Ga-Zn-O in the amorphous phase (Ga:Zn at. ratio 1:1), O atom (bonded to 1 Ga and 3 Zn; 3.16 Å from the defect) at interstitial H (charge +1; as a hydroxyl; nearest metals Zn at 2.5 Å, Ga at 2.5 Å, Ga at 2.5 Å, Ga at 2.6 Å and Zn at 2.8 Å) | DFT-r2SCAN (remark: such values missed their lab check; a learned potential made the glass; includes a lasting rearrangement of the glass; the sign means little, as η is near 1) | quadrupole coupling C_Q of ¹⁷O -3.34 MHz | field-gradient asymmetry η 0.90
amorphous Ga-Zn oxide (Ga:Zn = 5:1), O atom (bonded to 2 Ga and 1 Zn; 2.45 Å from the defect) at an O vacancy holding one H (charge +1; as H on metal; the missing O was bonded to 2 Ga and 1 Zn; nearest metals Ga at 1.7 Å, Zn at 2.0 Å, Ga at 2.5 Å, Ga at 2.8 Å and Ga at 3.2 Å) | DFT-r2SCAN (remark: such values missed their lab check; a learned potential made the glass) | quadrupole coupling C_Q of ¹⁷O 6.51 MHz | field-gradient asymmetry η 0.20
amorphous multicomponent oxide with In, Ga and Zn cations in a mole ratio of 1:4:1, O atom (bonded to 3 Ga and 1 Zn; 2.79 Å from the defect) at an O vacancy holding one H (charge +1; as H on metal; the missing O was bonded to 1 In, 1 Ga and 1 Zn; nearest metals Ga at 2.1 Å, Zn at 2.1 Å, In at 2.7 Å, Ga at 2.7 Å and Zn at 3.1 Å) | HSE06 on r2SCAN geometries (remark: such values missed their lab check; a learned potential made the glass; the sign means little, as η is near 1) | quadrupole coupling C_Q of ¹⁷O 2.02 MHz
a-InGaZnO4 (cooling rate 3 K/ps), O atom (bonded to 2 In and 1 Ga; 3.02 Å from the defect) at an O vacancy (charge 0; the missing O was bonded to 2 In and 2 Zn; nearest metals In at 1.9 Å, In at 1.9 Å, Zn at 2.2 Å, Zn at 2.3 Å and Ga at 3.4 Å) | DFT-r2SCAN (remark: such values missed their lab check; a learned potential made the glass) | quadrupole coupling C_Q of ¹⁷O 5.07 MHz | field-gradient asymmetry η 0.35
Ga-Zn-O in the amorphous phase (Ga:Zn at. ratio 1:5), O atom (bonded to 4 Zn at 1.93 to 2.08 Å), defect-free, quenched sample 3 | DFT-r2SCAN (remark: such values missed their lab check; a learned potential made the glass) | quadrupole coupling C_Q of ¹⁷O 2.20 MHz | field-gradient asymmetry η 0.66
amorphous multicomponent oxide with In, Ga and Zn cations in a mole ratio of 3:2:1, O atom (bonded to 3 In and 1 Ga; to 3 In without the defect; 3.51 Å from the defect) at an O vacancy (charge 0; the missing O was bonded to 1 In, 1 Ga and 2 Zn; nearest metals Ga at 1.7 Å, Zn at 2.0 Å, In at 2.4 Å, Zn at 2.5 Å and Ga at 3.2 Å) | HSE06 on r2SCAN geometries (remark: such values missed their lab check; a learned potential made the glass) | quadrupole coupling C_Q of ¹⁷O -2.20 MHz
Ga-Zn-O in the amorphous phase (Ga:Zn at. ratio 1:2), O atom (bonded to 4 Zn; 2.71 Å from the defect) at an O vacancy (charge 0; the missing O was bonded to 4 Zn; nearest metals Zn at 1.4 Å, Zn at 1.4 Å, Zn at 1.7 Å, Zn at 3.1 Å and Zn at 3.4 Å) | DFT-r2SCAN (remark: such values missed their lab check; a learned potential made the glass) | quadrupole coupling C_Q of ¹⁷O -2.01 MHz | field-gradient asymmetry η 0.50
In-Zn-O in the amorphous phase (In:Zn at. ratio 5:1), O atom (bonded to 3 In and 1 Zn at 2.06 to 2.23 Å), defect-free, quenched sample 6 | DFT-r2SCAN (remark: such values missed their lab check; a learned potential made the glass) | quadrupole coupling C_Q of ¹⁷O 2.50 MHz | field-gradient asymmetry η 0.43
amorphous In-Ga-Zn oxide (In:Ga:Zn = 2:3:1), O atom (bonded to 2 In and 2 Ga at 1.86 to 2.47 Å), defect-free, quenched sample 8 | DFT-r2SCAN (remark: such values missed their lab check; a learned potential made the glass) | quadrupole coupling C_Q of ¹⁷O -3.09 MHz | field-gradient asymmetry η 0.55
amorphous In-Ga oxide (In:Ga = 2:1), O atom (bonded to 3 In and 1 Ga; to 2 In and 1 Ga without the defect; 2.68 Å from the defect) at interstitial H (charge -1; as H on metal; nearest metals In at 1.7 Å, Ga at 2.6 Å, In at 2.8 Å, In at 3.0 Å and In at 3.4 Å) | DFT-r2SCAN (remark: such values missed their lab check; a learned potential made the glass; usually not the lowest form at this charge; includes a lasting rearrangement of the glass) | quadrupole coupling C_Q of ¹⁷O 3.91 MHz | field-gradient asymmetry η 0.48
amorphous In-Ga oxide (In:Ga = 1:5), O atom (bonded to 3 Ga; 2.82 Å from the defect) at an O vacancy (charge +2; the missing O was bonded to 1 In and 2 Ga; nearest metals Ga at 2.2 Å, In at 2.3 Å, Ga at 2.7 Å, Ga at 2.9 Å and Ga at 3.3 Å) | LAK on r2SCAN geometries (remark: such values missed their lab check; a learned potential made the glass) | quadrupole coupling C_Q of ¹⁷O 5.58 MHz
amorphous Ga2O3, O atom (bonded to 3 Ga; 3.43 Å from the defect) at an O vacancy (charge +2; the missing O was bonded to 3 Ga; nearest metals Ga at 1.7 Å, Ga at 2.0 Å, Ga at 2.8 Å, Ga at 3.3 Å and Ga at 3.3 Å) | DFT-r2SCAN (remark: such values missed their lab check; a learned potential made the glass; includes a lasting rearrangement of the glass) | quadrupole coupling C_Q of ¹⁷O 5.57 MHz | field-gradient asymmetry η 0.29
In-Ga-O in the amorphous phase (In:Ga at. ratio 1:2), O atom (neighbours Ga at 1.85 Å (which has 4 O), Ga at 1.86 Å (4 O), Ga at 1.96 Å (5 O); 3.0 Å from the defect) at an O vacancy (charge +2; the missing O was bonded to 3 Ga; nearest metals Ga at 2.2 Å, Ga at 2.6 Å, Ga at 2.6 Å, Ga at 3.1 Å and Ga at 3.2 Å) | LAK on r2SCAN geometries (remark: such values missed their lab check; a learned potential made the glass; includes a lasting rearrangement of the glass) | quadrupole coupling C_Q of ¹⁷O 5.57 MHz | field-gradient asymmetry η 0.69
In-Zn-O in the amorphous phase (In:Zn at. ratio 2:1), O atom (bonded to 3 In and 1 Zn; 3.70 Å from the defect) at interstitial H (charge +1; as a hydroxyl; nearest metals Zn at 2.5 Å, In at 2.6 Å, In at 2.6 Å, Zn at 2.7 Å and In at 2.8 Å) | HSE06 on r2SCAN geometries (remark: such values missed their lab check; a learned potential made the glass; the sign means little, as η is near 1) | quadrupole coupling C_Q of ¹⁷O 1.55 MHz
amorphous Ga-Zn oxide (Ga:Zn = 2:1), O atom (bonded to 2 Ga and 1 Zn; 2.64 Å from the defect) at interstitial H (charge +1; as a hydroxyl; nearest metals Ga at 2.4 Å, Zn at 2.5 Å, Zn at 2.6 Å, Ga at 2.7 Å and Ga at 3.0 Å) | LAK on r2SCAN geometries (remark: such values missed their lab check; a learned potential made the glass; includes a lasting rearrangement of the glass) | quadrupole coupling C_Q of ¹⁷O 5.31 MHz
amorphous In-Zn oxide (In:Zn = 1:2), O atom (bonded to 1 In and 2 Zn; 2.73 Å from the defect) at an O vacancy holding two H (charge 0; as two H on metals; the missing O was bonded to 2 In and 2 Zn; nearest metals Zn at 1.9 Å, In at 2.4 Å, Zn at 2.6 Å, In at 2.8 Å and Zn at 3.0 Å) | HSE06 on r2SCAN geometries (remark: such values missed their lab check; a learned potential made the glass) | quadrupole coupling C_Q of ¹⁷O 3.79 MHz